| Crystal | Space group | System | Method | Remark | Result |
|---|---|---|---|---|---|
| C6H6Br2N2O | P-1 | - | LDA | doubtful | electron effective mass 5.73 electron masses |
| Mn-Fe compound MnFe | Cmmm | ε_biax = -2.4% in the (010) plane | GGA-PBEsol | doubtful | density of states within about 0.2 eV of the Fermi level 1.025 states/eV per atom; largest spin moment on one atom 1.300 μB; energy relative to the unstrained cell 13.55 meV/atom; mean in-plane stress, positive in tension -9.041 GPa |